First-principles data

At the r2SCAN meta-GGA level, Sc3Ni4Al (space group R-3m) shows a total magnetic moment per atom of 0.0 μB per atom.
According to r2SCAN meta-GGA, hexagonal Nb5Ge3C (space group No. 193) has a total magnetic moment per atom of 0.0 μB per atom.
According to r2SCANh, tetragonal BaZrN2 (space group No. 129) has a total magnetic moment per atom of 0.0 μB per atom.
At the r2SCAN+rVV10 level, trigonal Sc2Zr3N4 (space group No. 164) (remark: the magnetic order is undecided) shows a total magnetic moment per atom of 0.0 μB per atom.
According to HSE06+D3, orthorhombic AgCd2AlSe4 (space group No. 31) has a total magnetic moment per atom of 0.0 μB per atom.
At the r2SCAN meta-GGA level, orthorhombic ZrCoGa (space group No. 74) shows a total magnetic moment per atom of 0.0 μB per atom.
According to r2SCAN+rVV10, triclinic In7VSe20 (space group No. 1) has a total magnetic moment per atom of 0.0 μB per atom.
According to r2SCAN meta-GGA, orthorhombic ZrMoMn (space group No. 74) has a total magnetic moment per atom of 0.0 μB per atom.
According to r2SCAN meta-GGA, trigonal Sc2PCl2 (space group No. 164) has a total magnetic moment per atom of 0.0 μB per atom.
According to r2SCAN meta-GGA, σ-Nb2Pt has a total magnetic moment per atom of 0.0 μB per atom.
According to r2SCAN meta-GGA, δ′-LiAl3 (space group No. 221) has a total magnetic moment per atom of 0.0 μB per atom.
At the r2SCAN+rVV10 level, monoclinic Ag4HgGe2S7 (space group No. 9) shows a total magnetic moment per atom of 0.0 μB per atom.
According to r2SCAN meta-GGA, orthorhombic La2Cu3In5 (space group No. 72) has a total magnetic moment per atom of 0.0 μB per atom.
According to HSE06 hybrid DFT, NiAl15W8O48 (space group P312) has a total magnetic moment per atom of 0.0 μB per atom.
At the r2SCAN meta-GGA level, α-barium aluminum pentafluoride shows a total magnetic moment per atom of 0.0 μB per atom.
According to r2SCAN meta-GGA, orthorhombic Mg3Ni4Si4 (space group No. 71) has a total magnetic moment per atom of 0.0 μB per atom.
At the r2SCAN meta-GGA level, YZnPO (space group R-3m) shows a total magnetic moment per atom of 0.0 μB per atom.
At the r2SCAN meta-GGA level, tetragonal Hf2MoAl (space group No. 123) shows a total magnetic moment per atom of 0.0 μB per atom.
According to r2SCAN meta-GGA, CaMg8Ni4 (space group I4/mmm) has a total magnetic moment per atom of 0.0 μB per atom.
According to r2SCAN meta-GGA, monoclinic Ti4Zn2O (space group No. 12) has a total magnetic moment per atom of 0.0 μB per atom.
At the r2SCAN meta-GGA level, rhombohedral Pr5Ni19 (space group No. 166) (remark: 4f moments left out; the magnetic order is undecided) shows a total magnetic moment per atom of 0.2 μB per atom.
At the r2SCAN meta-GGA level, Ni6AlSi (space group Fm-3m) shows a total magnetic moment per atom of 0.2 μB per atom.
At the r2SCAN meta-GGA level, trigonal Pd2InSe3 (space group No. 164) shows a total magnetic moment per atom of 0.0 μB per atom.
At the r2SCAN meta-GGA level, Sr2PdAl3 (space group Cm) shows a total magnetic moment per atom of 0.0 μB per atom.